When the (10-10) face of Ti3GeC2 MAX phase is calculated with DFT-r2SCAN (remark: on (10−10), next to C and Ti), the kinetic barrier to dissociation of surface-bound H2 with the r2SCAN meta-GGA is 0.56 eV, the r2SCAN activation energy for H2 dissociation from the gas phase is 0.375 eV, the energy of dissociatively adsorbed H2 with adjacent fragments, using the r²SCAN functional is 0.23 eV and the transition-state energy ETS for dissociative adsorption of H2 (r²SCAN) is 0.38 eV.
When the (10-11) face of AlB2-type niobium diboride (space group P6/mmm) is calculated with DFT-r2SCAN (remark: on (10−11), next to B and Nb), the kinetic barrier to dissociation of surface-bound H2 with the r2SCAN meta-GGA is 0.41 eV, the r2SCAN activation energy for H2 dissociation from the gas phase is 0.072 eV, the energy of dissociatively adsorbed H2 with adjacent fragments, using the r²SCAN functional is -0.19 eV and the transition-state energy ETS for dissociative adsorption of H2 (r²SCAN) is 0.07 eV.
We ran DFT-r2SCAN on the (110) face of La3GaO6 (space group Cmc21) (remark: on (110), next to La and O) and found that its kinetic barrier to dissociation of surface-bound H2 with the r2SCAN meta-GGA is 0.36 eV, its r2SCAN activation energy for H2 dissociation from the gas phase is 0.24 eV, its energy of dissociatively adsorbed H2 with adjacent fragments, using the r²SCAN functional is -0.15 eV and its transition-state energy ETS for dissociative adsorption of H2 (r²SCAN) is 0.24 eV.
When the (0001) surface of InTeS2 (space group R-3m) is calculated with DFT-r2SCAN (remark: on the Te side of (0001), next to Te), the kinetic barrier to dissociation of surface-bound H2 with the r2SCAN meta-GGA is 1.10 eV, the r2SCAN activation energy for H2 dissociation from the gas phase is 0.921 eV, the energy of dissociatively adsorbed H2 with adjacent fragments, using the r²SCAN functional is 0.40 eV and the transition-state energy ETS for dissociative adsorption of H2 (r²SCAN) is 0.92 eV.
When the (102) surface of CuZn2AlSe4 (space group I-42m) is calculated with DFT-r2SCAN (remark: on (102), next to Al and Se), the kinetic barrier to dissociation of surface-bound H2 with the r2SCAN meta-GGA is 0.84 eV, the r2SCAN activation energy for H2 dissociation from the gas phase is 0.781 eV, the energy of dissociatively adsorbed H2 with adjacent fragments, using the r²SCAN functional is 0.16 eV and the transition-state energy ETS for dissociative adsorption of H2 (r²SCAN) is 0.78 eV.
We ran DFT-r2SCAN on the (001) face of ordered V5Ge1.5Si1.5 (space group Fmm2) (remark: on the first side of (001), next to V) and found that its kinetic barrier to dissociation of surface-bound H2 with the r2SCAN meta-GGA is 0.05 eV and its transition-state energy ETS for dissociative adsorption of H2 (r²SCAN) is -0.43 eV.
When the (001) surface of La4Zn2O (space group I4/mmm) is calculated with DFT-r2SCAN (remark: on (001), next to La and Zn), the kinetic barrier to dissociation of surface-bound H2 with the r2SCAN meta-GGA is 0.39 eV, the r2SCAN activation energy for H2 dissociation from the gas phase is 0.29 eV, the energy of dissociatively adsorbed H2 with adjacent fragments, using the r²SCAN functional is -0.77 eV and the transition-state energy ETS for dissociative adsorption of H2 (r²SCAN) is 0.29 eV.
We ran DFT-r2SCAN on the (130) face of Zr3AlO (space group Cmcm) (remark: on (130), next to Zr) and found that its kinetic barrier to dissociation of surface-bound H2 with the r2SCAN meta-GGA is 0.05 eV and its transition-state energy ETS for dissociative adsorption of H2 (r²SCAN) is -0.46 eV.
When the (001) face of YPS (space group Pnma) is calculated with DFT-r2SCAN (remark: on (001), next to S and Y), the kinetic barrier to dissociation of surface-bound H2 with the r2SCAN meta-GGA is 2.04 eV, the r2SCAN activation energy for H2 dissociation from the gas phase is 1.962 eV, the energy of dissociatively adsorbed H2 with adjacent fragments, using the r²SCAN functional is 1.94 eV and the transition-state energy ETS for dissociative adsorption of H2 (r²SCAN) is 1.96 eV.
We ran DFT-r2SCAN on the (110) face of Zr4CN (space group Imma) (remark: on (110), next to Zr) and found that its kinetic barrier to dissociation of surface-bound H2 with the r2SCAN meta-GGA is 0.12 eV, its transition-state energy ETS for dissociative adsorption of H2 (r²SCAN) is -0.11 eV and its energy of dissociatively adsorbed H2 with adjacent fragments, using the r²SCAN functional is -1.82 eV.
When the (111) face of Zr3Cu3O (space group Fd-3m) is calculated with DFT-r2SCAN (remark: on the Zr side of (111), next to Zr), the kinetic barrier to dissociation of surface-bound H2 with the r2SCAN meta-GGA is 0.04 eV and the transition-state energy ETS for dissociative adsorption of H2 (r²SCAN) is -0.45 eV.
When the (001) face of LaCoGeN (space group P4/nmm) is calculated with DFT-r2SCAN (remark: on the LaN side of (001), next to La and N), the kinetic barrier to dissociation of surface-bound H2 with the r2SCAN meta-GGA is 0.07 eV, the energy of dissociatively adsorbed H2 with adjacent fragments, using the r²SCAN functional is -0.61 eV and the transition-state energy ETS for dissociative adsorption of H2 (r²SCAN) is -0.04 eV.
When the (0001) surface of Mg2IrSn (space group P63/mmc) is calculated with DFT-r2SCAN (remark: on (0001), next to Ir and Mg), the kinetic barrier to dissociation of surface-bound H2 with the r2SCAN meta-GGA is 0.63 eV, the r2SCAN activation energy for H2 dissociation from the gas phase is 0.576 eV, the energy of dissociatively adsorbed H2 with adjacent fragments, using the r²SCAN functional is -0.17 eV and the transition-state energy ETS for dissociative adsorption of H2 (r²SCAN) is 0.58 eV.
When the (0001) face of BaCu4As2 (space group R-3m) is calculated with DFT-r2SCAN (remark: on (0001), next to Ba and Cu), the kinetic barrier to dissociation of surface-bound H2 with the r2SCAN meta-GGA is 0.51 eV, the r2SCAN activation energy for H2 dissociation from the gas phase is 0.447 eV, the energy of dissociatively adsorbed H2 with adjacent fragments, using the r²SCAN functional is -0.38 eV and the transition-state energy ETS for dissociative adsorption of H2 (r²SCAN) is 0.45 eV.
We ran DFT-r2SCAN on the (110) face of TaNb2W2 (space group I4/mmm) (remark: on (110), next to Ta) and found that its kinetic barrier to dissociation of surface-bound H2 with the r2SCAN meta-GGA is 0.08 eV and its transition-state energy ETS for dissociative adsorption of H2 (r²SCAN) is -0.15 eV.
When the (112) face of LaMg6Ge2 (space group P4/mmm) is calculated with DFT-r2SCAN (remark: on (112), next to Ge, La and Mg), the kinetic barrier to dissociation of surface-bound H2 with the r2SCAN meta-GGA is 0.45 eV, the r2SCAN activation energy for H2 dissociation from the gas phase is 0.3 eV, the energy of dissociatively adsorbed H2 with adjacent fragments, using the r²SCAN functional is -0.57 eV and the transition-state energy ETS for dissociative adsorption of H2 (r²SCAN) is 0.30 eV.
We ran DFT-r2SCAN on the (100) surface of Ti3InB (space group Pm-3m) (remark: on the Ti2B side of (100), next to Ti) and found that its kinetic barrier to dissociation of surface-bound H2 with the r2SCAN meta-GGA is 0.04 eV and its transition-state energy ETS for dissociative adsorption of H2 (r²SCAN) is -0.25 eV.
We ran DFT-r2SCAN on the (11-1) face of Co4MnS8 (space group C2/m) (remark: on (11−1), next to Co and S) and found that its kinetic barrier to dissociation of surface-bound H2 with the r2SCAN meta-GGA is 0.52 eV, its r2SCAN activation energy for H2 dissociation from the gas phase is 0.296 eV, its energy of dissociatively adsorbed H2 with adjacent fragments, using the r²SCAN functional is 0.11 eV and its transition-state energy ETS for dissociative adsorption of H2 (r²SCAN) is 0.30 eV.
When the (112) face of TaFe2B2 (space group I4/mmm) is calculated with DFT-r2SCAN (remark: on (112), next to Ta), the kinetic barrier to dissociation of surface-bound H2 with the r2SCAN meta-GGA is 0.16 eV and the transition-state energy ETS for dissociative adsorption of H2 (r²SCAN) is -0.27 eV.
When the (110) face of thortveitite-type cadmium pyrovanadate is calculated with DFT-r2SCAN (remark: on (110), nearest to Cd and O), the kinetic barrier to dissociation of surface-bound H2 with the r2SCAN meta-GGA is 0.70 eV, the r2SCAN activation energy for H2 dissociation from the gas phase is 0.588 eV, the energy of dissociatively adsorbed H2 with adjacent fragments, using the r²SCAN functional is 0.52 eV and the transition-state energy ETS for dissociative adsorption of H2 (r²SCAN) is 0.59 eV.
When the (11-20) face of Hf6CoAl2 (space group P-62m) is calculated with DFT-r2SCAN (remark: on the first side of (11−20), next to Hf), the kinetic barrier to dissociation of surface-bound H2 with the r2SCAN meta-GGA is 0.09 eV, the energy of dissociatively adsorbed H2 with adjacent fragments, using the r²SCAN functional is -1.72 eV and the transition-state energy ETS for dissociative adsorption of H2 (r²SCAN) is -0.33 eV.
We ran DFT-r2SCAN on the (10-10) face of Lu3Hg5Tl (space group P63/mcm) (remark: on the LuHg2 side of (10−10), next to Lu) and found that its kinetic barrier to dissociation of surface-bound H2 with the r2SCAN meta-GGA is 0.41 eV, its r2SCAN activation energy for H2 dissociation from the gas phase is 0.196 eV and its transition-state energy ETS for dissociative adsorption of H2 (r²SCAN) is 0.20 eV.
We ran DFT-r2SCAN on the (100) face of β-sodium metaaluminate (remark: on (100), nearest to Na and O) and found that its kinetic barrier to dissociation of surface-bound H2 with the r2SCAN meta-GGA is 0.34 eV, its r2SCAN activation energy for H2 dissociation from the gas phase is 0.22 eV, its energy of dissociatively adsorbed H2 with adjacent fragments, using the r²SCAN functional is 0.17 eV and its transition-state energy ETS for dissociative adsorption of H2 (r²SCAN) is 0.22 eV.
We ran DFT-r2SCAN on the (11-21) face of NbMnGe (space group P-62m) (remark: on the MnGe side of (11−21), nearest to Nb) and found that its kinetic barrier to dissociation of surface-bound H2 with the r2SCAN meta-GGA is 0.01 eV and its transition-state energy ETS for dissociative adsorption of H2 (r²SCAN) is -0.62 eV.